Simulation summary

Crystal	Space group	System	Method	Result
AcTaO4	I41/a	-	DFT-r2SCAN	volumetric mass density 8.54 g/cc; ΔE vs. competing phases 25 meV atom⁻¹; cohesive energy 7.31 eV per atom
LiGd2RuO6	P21/c	-	DFT-PBE	volumetric mass density 7.30 g/cc; ΔE vs. competing phases -11 meV atom⁻¹; cohesive energy 5.87 eV per atom
tetragonal FeKF5	No. 123	-	r²SCAN+U	total magnetic moment per atom 0.00 μB/atom
KLi3PbO4	P-1	-	DFT-PBE	ΔEf -1.53 eV per atom
trigonal CsAlS2O8	No. 164	-	DFT-r2SCAN	atomic volume 15.4 Å³/atom
trigonal CuGeSeI	No. 156	-	DFT-HSE06	calculated direct gap Eg^dir 1.12 eV
tetragonal Ir5Sc2SiB2	No. 127	-	DFT-PBE	ΔEf -0.85 eV per atom
Mn3FeAs2	P-4m2	-	DFT-r2SCAN	ΔEf -0.35 eV per atom
trigonal WCr2O6	No. 162	-	DFT-r2SCAN	ΔEf -2.37 eV per atom
RbTaS3	Cmc21	-	DFT-HSE06	calculated VBM–CBM gap 0.90 eV
tetragonal Rh2BaSb2	No. 139	-	r²SCAN+rVV10	ΔEf -0.77 eV per atom
CdMn2O3	Immm	-	r²SCAN+U	ΔEf -1.73 eV per atom
NiMnSe2	R3m	-	DFT-r2SCAN	total magnetic moment per atom 0.78 μB/atom
tetragonal Fe2SrSb2	No. 139	-	DFT-r2SCAN	maximum local magnetic moment 3.01 μB; saturation magnetisation μ_0M_s 0.00 T; absolute DOS spin polarization at EF 0.0 %; ferromagnetic stabilization energy relative to the lowest competing magnetic order -164 meV per magnetic atom
Cs2AlH3	Cmcm	-	DFT-r2SCAN	atomic volume 26.6 Å³/atom
trigonal Bi2PtTi2	No. 164	NM calculation	r²SCAN+D4	atomic volume 22.9 Å³/atom